r2SCAN gives monoclinic NbPt6Rh2 in #12 a (Vxx − Vyy)/Vzz at the Rh site of 0.38. r2SCAN+rVV10 gives monoclinic Ca3P in #11 a (Vxx − Vyy)/Vzz at the P site of 0.22. r2SCAN gives monoclinic K2O4OsRb2 in #12 a (Vxx − Vyy)/Vzz at the O site of 0.27. r2SCAN predicts that monoclinic Ir6MnTi5 in #10 has a (Vxx − Vyy)/Vzz at the Mn site of 0.07.